First-principles data

PBEsol predicts that a slab model of the (111) surface of Cu (thickness ≈ 10 Å, Sb substituted for the outermost Cu) has an average nearest-neighbor distance ⟨dNN⟩ of 2.525 Å, a distance between the outermost atomic planes of 9.218 Å and a separation between a replacement atom and the closest atom in the rest of the thin film of 2.942 Å.
PBEsol predicts that the (100) face of ordered Sn₀.₅Ge₀.₅O₂ (P4̄2₁m) (4.6 Å thick layer) has an average nearest-neighbor distance ⟨dNN⟩ of 1.809 Å, a slab thickness between the outermost nuclei of 4.492 Å and a shortest interatomic distance d_min of 1.741 Å.
PBEsol gives the (110) face of AgCuIn₄ (Cmme) (7.0 Å thick layer) an average nearest-neighbor distance ⟨dNN⟩ of 2.723 Å, a slab thickness between the outermost nuclei of 6.054 Å and a shortest interatomic distance d_min of 2.460 Å.
PBE predicts that the (010) face of SbSn₅ (Cm) (9.1 Å thick layer) has an average nearest-neighbor distance ⟨dNN⟩ of 3.028 Å, a slab thickness between the outermost nuclei of 6.300 Å and a shortest interatomic distance d_min of 3.002 Å.